DFT results

amorphous SiO2 with 4.1 OH per nm², WF6 adsorbed, 1.45 nm² cell; transition-state theory on rev-vdW-DF2//r2SCAN+rVV10 (remark: not checked against measurements; one patch of a glass that a learned potential made; the slab has a lower form); Arrhenius activation energy of molecular desorption (250 °C) 0.32 eV; log10 of the rate constant of molecular desorption in s⁻¹ (150 °C) 11.8; log10 of the rate constant of molecular desorption in s⁻¹ (250 °C) 12.6; log10 of the rate constant of molecular desorption in s⁻¹ (350 °C) 13.0
a-Si$_3$N$_4$ (F: 4.3 nm⁻², NH: 4.3 nm⁻²), RuO4 adsorbed, simulation cell cross-section 1.16 nm²; transition-state theory on optB88-vdW//r2SCAN+rVV10 (remark: not checked against measurements; one patch of a glass that a learned potential made; the slab has a lower form); Arrhenius activation energy of molecular desorption (250 °C) 0.51 eV; log10 of the rate constant of molecular desorption in s⁻¹ (150 °C) 9.1; log10 of the rate constant of molecular desorption in s⁻¹ (250 °C) 10.3; log10 of the rate constant of molecular desorption in s⁻¹ (350 °C) 11.1; log10 of the rate constant of molecular desorption in s⁻¹ (450 °C) 11.6
bare Ru(0001), HfCl4 adsorbed on a full inhibitor layer of benzotriazole (bound by benzotriazole → C6H5N3*; 1.9 per nm²), 1.57 nm² cell; transition-state theory on rev-vdW-DF2//r2SCAN+rVV10 (remark: not checked against measurements; with estimated vibrations); Arrhenius activation energy of molecular desorption (250 °C) 2.16 eV; log10 of the rate constant of molecular desorption in s⁻¹ (150 °C) -8.1; log10 of the rate constant of molecular desorption in s⁻¹ (250 °C) -3.2; log10 of the rate constant of molecular desorption in s⁻¹ (350 °C) 0.1
amorphous Al2O3 with 7.2 OH per nm², Mo(CO)6 adsorbed on a full inhibitor layer of hexanethiol (bound by HexSH + OH* → C6H13S* + H2O; 4.5 per nm²), less one molecule per cell,, 1.11 nm² cell; transition-state theory on optB88-vdW//r2SCAN+rVV10 (remark: not checked against measurements; one patch of a glass that a learned potential made; the slab has a lower form; with estimated vibrations); Arrhenius activation energy of molecular desorption (250 °C) 0.62 eV; log10 of the rate constant of molecular desorption in s⁻¹ (150 °C) 9.0; log10 of the rate constant of molecular desorption in s⁻¹ (250 °C) 10.5; log10 of the rate constant of molecular desorption in s⁻¹ (350 °C) 11.4
bare W(110) surface, bis(ethylcyclopentadienyl)ruthenium adsorbed on a full inhibitor layer of (dimethylamino)trimethylsilane (bound by SiMe3(NMe2) → SiC5H14N* + ½ H2; 2.0 per nm²), simulation cell cross-section 1.48 nm²; transition-state theory on r2SCAN+rVV10 (remark: not checked against measurements; with estimated vibrations); Arrhenius activation energy of molecular desorption (250 °C) 0.54 eV; log10 of the prefactor of molecular desorption in s⁻¹ (250 °C) 18.2; log10 of the rate constant of molecular desorption in s⁻¹ (150 °C) 11.8; log10 of the rate constant of molecular desorption in s⁻¹ (250 °C) 13.0
amorphous HfO2 with 6.7 OH per nm², bis(ethylcyclopentadienyl)ruthenium adsorbed on a full inhibitor layer of butylphosphonic acid (bound by BuPO3H2 + OH* → PC4H10O3* + H2O; 3.3 per nm²), 1.19 nm² cell; transition-state theory on rev-vdW-DF2//r2SCAN+rVV10 (remark: not checked against measurements; one patch of a glass that a learned potential made; with estimated vibrations); Arrhenius activation energy of molecular desorption (250 °C) 0.60 eV; log10 of the rate constant of molecular desorption in s⁻¹ (150 °C) 11.1; log10 of the rate constant of molecular desorption in s⁻¹ (250 °C) 12.5